Relaxed structures from a DFT study of these cases:
- a 2-atom Re cluster on Ir(111)
- a single Re adatom on Ir(111)
- a 3-atom Re cluster on Ir(111)
- a 4-atom Re cluster on Ir(111)
- a 5-atom Re cluster on Ir(111)
- a 6-atom Re cluster on Ir(111)

They can include metastable forms and reference structures, such as a clean host or a free molecule. Learned potentials proposed many of the starting structures, and made any amorphous part.

A slab (Ir64Re6, net moment 1.3 μB), relaxed in r2SCAN+rVV10 with the first 32 atoms held:
70
Lattice="10.8442 0 0 5.4221 9.3913 0 0 0 25.1" pbc="T T F"
Ir 1.356 0.783 2
Ir 4.067 0.783 2
Ir 6.778 0.783 2
Ir 9.489 0.783 2
Ir 2.711 3.13 2
Ir 5.422 3.13 2
Ir 8.133 3.13 2
Ir 10.844 3.13 2
Ir 4.067 5.478 2
Ir 6.778 5.478 2
Ir 9.489 5.478 2
Ir 12.2 5.478 2
Ir 5.422 7.826 2
Ir 8.133 7.826 2
Ir 10.844 7.826 2
Ir 13.555 7.826 2
Ir 2.711 1.565 4.214
Ir 5.422 1.565 4.214
Ir 8.133 1.565 4.214
Ir 10.844 1.565 4.214
Ir 4.067 3.913 4.214
Ir 6.778 3.913 4.214
Ir 9.489 3.913 4.214
Ir 12.2 3.913 4.214
Ir 5.422 6.261 4.214
Ir 8.133 6.261 4.214
Ir 10.844 6.261 4.214
Ir 13.555 6.261 4.214
Ir 6.778 8.609 4.214
Ir 9.489 8.609 4.214
Ir 12.2 8.609 4.214
Ir 14.911 8.609 4.214
Ir 2.715 0.002 6.386
Ir 5.418 0.002 6.387
Ir 8.125 0.018 6.401
Ir 10.852 0.018 6.401
Ir 1.357 2.347 6.398
Ir 4.067 2.343 6.387
Ir 6.776 2.347 6.399
Ir 9.489 2.35 6.401
Ir 5.434 4.679 6.4
Ir 8.135 4.695 6.401
Ir 10.842 4.694 6.401
Ir 13.543 4.679 6.4
Ir 4.067 7.043 6.382
Ir 6.798 7.041 6.401
Ir 9.489 7.045 6.398
Ir 12.18 7.041 6.4
Ir 4.067 0.783 8.56
Ir 9.489 0.773 8.575
Ir 4.066 5.506 8.564
Ir 6.77 5.483 8.575
Ir 12.207 5.483 8.574
Ir 5.398 7.812 8.564
Ir 13.58 7.812 8.564
Ir 1.28 0.758 8.661
Ir 6.853 0.758 8.661
Ir 8.163 3.148 8.673
Ir 10.814 3.148 8.673
Ir 2.695 3.208 8.661
Ir 5.438 3.208 8.661
Ir 9.489 5.444 8.673
Ir 8.075 7.773 8.661
Ir 10.903 7.773 8.661
Re 2.776 0.037 10.634
Re 5.357 0.037 10.634
Re 4.066 2.273 10.634
Re 1.535 2.244 10.656
Re 6.598 2.244 10.656
Re 9.489 7.25 10.656

A slab (Ir64Re6, net moment 1.4 μB), relaxed in r2SCAN+rVV10 with the first 32 atoms held:
70
Lattice="10.8442 0 0 5.4221 9.3913 0 0 0 25.1" pbc="T T F"
Ir 1.356 0.783 2
Ir 4.067 0.783 2
Ir 6.778 0.783 2
Ir 9.489 0.783 2
Ir 2.711 3.13 2
Ir 5.422 3.13 2
Ir 8.133 3.13 2
Ir 10.844 3.13 2
Ir 4.067 5.478 2
Ir 6.778 5.478 2
Ir 9.489 5.478 2
Ir 12.2 5.478 2
Ir 5.422 7.826 2
Ir 8.133 7.826 2
Ir 10.844 7.826 2
Ir 13.555 7.826 2
Ir 2.711 1.565 4.214
Ir 5.422 1.565 4.214
Ir 8.133 1.565 4.214
Ir 10.844 1.565 4.214
Ir 4.067 3.913 4.214
Ir 6.778 3.913 4.214
Ir 9.489 3.913 4.214
Ir 12.2 3.913 4.214
Ir 5.422 6.261 4.214
Ir 8.133 6.261 4.214
Ir 10.844 6.261 4.214
Ir 13.555 6.261 4.214
Ir 6.778 8.609 4.214
Ir 9.489 8.609 4.214
Ir 12.2 8.609 4.214
Ir 14.911 8.609 4.214
Ir 0.009 0.005 6.407
Ir 2.704 0 6.4
Ir 5.418 0.011 6.392
Ir 8.144 0.013 6.407
Ir 1.352 2.342 6.4
Ir 4.061 2.345 6.404
Ir 9.486 2.349 6.383
Ir 6.784 2.354 6.404
Ir 2.719 4.686 6.392
Ir 5.431 4.697 6.404
Ir 8.127 4.692 6.407
Ir 10.832 4.688 6.392
Ir 4.084 7.046 6.407
Ir 6.777 7.041 6.382
Ir 9.476 7.036 6.392
Ir 12.203 7.045 6.393
Ir 1.397 0.806 8.589
Ir 6.752 0.781 8.577
Ir 9.408 0.759 8.642
Ir 5.429 3.134 8.584
Ir 10.827 3.217 8.591
Ir 4.052 5.457 8.577
Ir 9.502 5.486 8.568
Ir 12.207 5.501 8.566
Ir 5.362 7.768 8.641
Ir 8.2 7.769 8.591
Ir 10.867 7.821 8.566
Ir 13.528 7.81 8.565
Ir 4.125 0.791 8.666
Ir 8.111 3.137 8.709
Ir 2.748 3.177 8.666
Ir 6.773 5.455 8.709
Re 0.014 0.007 10.618
Re 9.664 2.305 10.642
Re 6.829 7.216 10.642
Re 12.104 2.375 10.674
Re 8.11 9.294 10.675
Re 1.44 0.831 12.43

A slab (Ir64Re6), relaxed in RPBE with the first 32 atoms held:
70
Lattice="10.9924 0 0 5.4962 9.5197 0 0 0 25.4431" pbc="T T F"
Ir 1.375 0.794 2.027
Ir 4.122 0.794 2.027
Ir 6.871 0.794 2.027
Ir 9.619 0.794 2.027
Ir 2.748 3.173 2.027
Ir 5.496 3.173 2.027
Ir 8.244 3.173 2.027
Ir 10.992 3.173 2.027
Ir 4.122 5.553 2.027
Ir 6.871 5.553 2.027
Ir 9.619 5.553 2.027
Ir 12.367 5.553 2.027
Ir 5.496 7.933 2.027
Ir 8.244 7.933 2.027
Ir 10.992 7.933 2.027
Ir 13.74 7.933 2.027
Ir 2.748 1.586 4.272
Ir 5.496 1.586 4.272
Ir 8.244 1.586 4.272
Ir 10.992 1.586 4.272
Ir 4.122 3.966 4.272
Ir 6.871 3.966 4.272
Ir 9.619 3.966 4.272
Ir 12.367 3.966 4.272
Ir 5.496 6.347 4.272
Ir 8.244 6.347 4.272
Ir 10.992 6.347 4.272
Ir 13.74 6.347 4.272
Ir 6.871 8.727 4.272
Ir 9.619 8.727 4.272
Ir 12.367 8.727 4.272
Ir 15.115 8.727 4.272
Ir 0.011 0.02 6.484
Ir 2.753 0.003 6.474
Ir 5.492 0.003 6.474
Ir 8.234 0.02 6.484
Ir 1.377 2.378 6.483
Ir 4.122 2.375 6.474
Ir 6.868 2.378 6.482
Ir 9.618 2.382 6.486
Ir 2.736 4.741 6.483
Ir 5.508 4.741 6.483
Ir 8.247 4.759 6.486
Ir 10.991 4.759 6.486
Ir 4.122 7.14 6.462
Ir 6.893 7.139 6.484
Ir 9.618 7.143 6.483
Ir 12.344 7.139 6.483
Ir 4.122 0.793 8.669
Ir 9.618 0.785 8.684
Ir 4.122 5.582 8.67
Ir 6.863 5.557 8.684
Ir 12.374 5.558 8.684
Ir 5.471 7.918 8.67
Ir 13.766 7.919 8.671
Ir 1.289 0.766 8.789
Ir 6.955 0.767 8.788
Ir 8.273 3.19 8.786
Ir 10.964 3.19 8.786
Ir 2.729 3.26 8.789
Ir 5.516 3.26 8.788
Ir 9.618 5.52 8.786
Ir 8.179 7.873 8.789
Ir 11.058 7.873 8.789
Re 2.82 0.042 10.772
Re 5.425 0.041 10.772
Re 1.576 2.264 10.806
Re 4.123 2.298 10.772
Re 6.67 2.264 10.807
Re 9.619 7.373 10.807

A slab (Ir64Re6), relaxed in PBEsol with the first 32 atoms held:
70
Lattice="10.834 0 0 5.417 9.3825 0 0 0 25.0764" pbc="T T F"
Ir 1.355 0.782 1.998
Ir 4.063 0.782 1.998
Ir 6.772 0.782 1.998
Ir 9.48 0.782 1.998
Ir 2.708 3.127 1.998
Ir 5.417 3.127 1.998
Ir 8.125 3.127 1.998
Ir 10.834 3.127 1.998
Ir 4.063 5.473 1.998
Ir 6.772 5.473 1.998
Ir 9.48 5.473 1.998
Ir 12.188 5.473 1.998
Ir 5.417 7.819 1.998
Ir 8.125 7.819 1.998
Ir 10.834 7.819 1.998
Ir 13.542 7.819 1.998
Ir 2.708 1.564 4.21
Ir 5.417 1.564 4.21
Ir 8.125 1.564 4.21
Ir 10.834 1.564 4.21
Ir 4.063 3.909 4.21
Ir 6.772 3.909 4.21
Ir 9.48 3.909 4.21
Ir 12.189 3.909 4.21
Ir 5.417 6.255 4.21
Ir 8.125 6.255 4.21
Ir 10.834 6.255 4.21
Ir 13.542 6.255 4.21
Ir 6.772 8.601 4.21
Ir 9.48 8.601 4.21
Ir 12.188 8.601 4.21
Ir 14.897 8.601 4.21
Ir 2.711 0.002 6.384
Ir 5.414 0.002 6.384
Ir 8.119 0.016 6.394
Ir 10.841 0.016 6.394
Ir 1.357 2.344 6.394
Ir 4.063 2.343 6.384
Ir 6.769 2.344 6.393
Ir 9.48 2.347 6.399
Ir 5.428 4.677 6.394
Ir 8.127 4.691 6.399
Ir 10.833 4.691 6.399
Ir 13.532 4.677 6.394
Ir 4.063 7.037 6.375
Ir 6.789 7.035 6.394
Ir 9.48 7.04 6.394
Ir 12.171 7.035 6.394
Ir 4.063 0.782 8.549
Ir 9.48 0.773 8.567
Ir 4.063 5.501 8.554
Ir 6.764 5.477 8.567
Ir 12.196 5.478 8.567
Ir 5.393 7.805 8.554
Ir 13.566 7.805 8.554
Ir 1.278 0.755 8.651
Ir 6.848 0.755 8.651
Ir 8.153 3.143 8.656
Ir 10.807 3.143 8.656
Ir 2.694 3.207 8.651
Ir 5.432 3.207 8.651
Ir 9.48 5.442 8.656
Ir 8.064 7.766 8.651
Ir 10.896 7.766 8.651
Re 2.772 0.036 10.625
Re 5.354 0.036 10.625
Re 1.538 2.24 10.643
Re 6.588 2.24 10.643
Re 4.063 2.273 10.625
Re 9.48 7.249 10.643

A slab (Ir64Re6), relaxed in RPBE with the first 32 atoms held:
70
Lattice="10.9924 0 0 5.4962 9.5197 0 0 0 25.4431" pbc="T T F"
Ir 1.375 0.794 2.027
Ir 4.122 0.794 2.027
Ir 6.871 0.794 2.027
Ir 9.619 0.794 2.027
Ir 2.748 3.173 2.027
Ir 5.496 3.173 2.027
Ir 8.244 3.173 2.027
Ir 10.992 3.173 2.027
Ir 4.122 5.553 2.027
Ir 6.871 5.553 2.027
Ir 9.619 5.553 2.027
Ir 12.367 5.553 2.027
Ir 5.496 7.933 2.027
Ir 8.244 7.933 2.027
Ir 10.992 7.933 2.027
Ir 13.74 7.933 2.027
Ir 2.748 1.586 4.272
Ir 5.496 1.586 4.272
Ir 8.244 1.586 4.272
Ir 10.992 1.586 4.272
Ir 4.122 3.966 4.272
Ir 6.871 3.966 4.272
Ir 9.619 3.966 4.272
Ir 12.367 3.966 4.272
Ir 5.496 6.347 4.272
Ir 8.244 6.347 4.272
Ir 10.992 6.347 4.272
Ir 13.74 6.347 4.272
Ir 6.871 8.727 4.272
Ir 9.619 8.727 4.272
Ir 12.367 8.727 4.272
Ir 15.115 8.727 4.272
Ir 0.012 0.007 6.496
Ir 2.741 -0.001 6.486
Ir 5.492 0.011 6.475
Ir 8.26 0.016 6.493
Ir 1.37 2.374 6.485
Ir 4.115 2.376 6.49
Ir 6.876 2.387 6.489
Ir 9.617 2.381 6.465
Ir 10.98 4.749 6.476
Ir 2.756 4.75 6.475
Ir 5.505 4.762 6.489
Ir 8.237 4.756 6.493
Ir 4.144 7.145 6.493
Ir 6.87 7.138 6.465
Ir 9.603 7.135 6.476
Ir 12.37 7.142 6.473
Ir 1.429 0.825 8.706
Ir 6.842 0.79 8.689
Ir 5.502 3.177 8.697
Ir 10.971 3.263 8.712
Ir 4.105 5.53 8.689
Ir 9.633 5.561 8.678
Ir 12.374 5.576 8.676
Ir 8.311 7.87 8.712
Ir 11.016 7.928 8.676
Ir 13.715 7.918 8.674
Ir 4.187 0.798 8.787
Ir 9.533 0.774 8.769
Ir 2.785 3.227 8.787
Ir 8.219 3.18 8.831
Ir 6.863 5.527 8.832
Ir 5.436 7.868 8.769
Re 0.029 0.017 10.756
Re 9.811 2.332 10.781
Re 12.261 2.411 10.824
Re 6.926 7.33 10.783
Re 8.219 9.413 10.824
Re 1.47 0.849 12.6

A slab (Ir64Re6), relaxed in PBEsol with the first 32 atoms held:
70
Lattice="10.834 0 0 5.417 9.3825 0 0 0 25.0764" pbc="T T F"
Ir 1.355 0.782 1.998
Ir 4.063 0.782 1.998
Ir 6.772 0.782 1.998
Ir 9.48 0.782 1.998
Ir 2.708 3.127 1.998
Ir 5.417 3.127 1.998
Ir 8.125 3.127 1.998
Ir 10.834 3.127 1.998
Ir 4.063 5.473 1.998
Ir 6.772 5.473 1.998
Ir 9.48 5.473 1.998
Ir 12.188 5.473 1.998
Ir 5.417 7.819 1.998
Ir 8.125 7.819 1.998
Ir 10.834 7.819 1.998
Ir 13.542 7.819 1.998
Ir 2.708 1.564 4.21
Ir 5.417 1.564 4.21
Ir 8.125 1.564 4.21
Ir 10.834 1.564 4.21
Ir 4.063 3.909 4.21
Ir 6.772 3.909 4.21
Ir 9.48 3.909 4.21
Ir 12.189 3.909 4.21
Ir 5.417 6.255 4.21
Ir 8.125 6.255 4.21
Ir 10.834 6.255 4.21
Ir 13.542 6.255 4.21
Ir 6.772 8.601 4.21
Ir 9.48 8.601 4.21
Ir 12.188 8.601 4.21
Ir 14.897 8.601 4.21
Ir 0.01 0.006 6.403
Ir 2.703 -0.001 6.394
Ir 5.413 0.009 6.389
Ir 8.137 0.013 6.402
Ir 1.351 2.341 6.394
Ir 4.057 2.342 6.401
Ir 9.478 2.346 6.376
Ir 6.777 2.352 6.401
Ir 2.714 4.683 6.389
Ir 5.425 4.693 6.401
Ir 8.12 4.688 6.406
Ir 10.823 4.684 6.388
Ir 4.079 7.04 6.402
Ir 6.771 7.035 6.376
Ir 9.468 7.031 6.388
Ir 12.191 7.038 6.387
Ir 1.402 0.809 8.579
Ir 6.747 0.779 8.569
Ir 9.399 0.764 8.632
Ir 5.423 3.131 8.575
Ir 10.816 3.21 8.583
Ir 4.048 5.453 8.569
Ir 9.493 5.481 8.562
Ir 12.195 5.494 8.558
Ir 5.361 7.758 8.632
Ir 8.188 7.762 8.583
Ir 10.855 7.814 8.558
Ir 13.519 7.805 8.556
Ir 4.122 0.79 8.653
Ir 8.102 3.134 8.691
Ir 2.746 3.174 8.653
Ir 6.765 5.45 8.69
Re 0.013 0.007 10.599
Re 9.663 2.298 10.63
Re 6.822 7.218 10.63
Re 12.09 2.379 10.668
Re 8.106 9.28 10.668
Re 1.429 0.824 12.42
